{"formula": "Co-Ni-Cu-Al compound CoNiCuAl₃", "sg": "Amm2, no. 38", "case": "[100], [001] shear strain component = +1.5%", "xc": "optB88-vdW", "density of electronic states g(E) within roughly 0.2 eV on either side of the Fermi level [states/eV per atom]": 0.421}
{"formula": "HfVCSi", "sg": "R3m, no. 160", "case": "pressure: 10 GPa", "xc": "LAK", "net magnetization [μ_B/atom]": 0.18}
{"formula": "MgZnGeSb₂", "sg": "P-6m2, no. 187", "case": "pressure: 1.5 GPa", "xc": "r²SCAN", "length of lattice vector a [Å]": 4.197, "c-axis lattice parameter [Å]": 16.72, "density ρ [g cm⁻³]": 5.284, "mean NN distance [Å]": 2.633, "shortest Zn nearest-neighbour distance [Å]": 2.452, "distance from zinc to the furthest atom in its first coordination sphere [Å]": 2.619}
{"formula": "FeB-type titanium monosilicide", "sg": "Pnma, no. 62", "case": "under biaxial strain of +3% in the (100) plane, other dimensions fixed", "xc": "PBEsol", "density of electronic states g(E) within roughly 0.2 eV on either side of the Fermi level [states/eV per atom]": 0.329, "energy relative to the unstrained structure [meV/atom]": 28.20, "mean biaxial stress (tension positive) [GPa]": 10.02}
{"formula": "barium gallium tantalum oxide Ba₂GaTaO₆", "sg": "Fm-3m, no. 225", "xc": "LAK", "formation energy [eV per atom]": -3.08}
{"formula": "thallium chromium tungsten oxide TlCrW₂O₈", "sg": "P-3m1, no. 164", "xc": "PBE+U", "formation energy [eV per atom]": -2.05}
{"formula": "magnesium tin oxide MgSn₇O₈", "sg": "I4mm, no. 107", "case": "[100], [001] shear strain component = +1.8%", "xc": "PBE+D3(BJ)", "energy relative to the unstrained structure [meV/atom]": 0.320, "stress in shear [GPa]": 0.331}
{"formula": "TiPS₃", "case": "atomically thin sheet", "xc": "r²SCAN", "remark": "doubtful", "total density of states (TDOS) at EF [states/eV per atom]": 0.231, "spin polarisation in the vicinity of the Fermi level [%]": -96.43, "highest spin magnetic moment among all atomic sites [μ_B]": 0.750}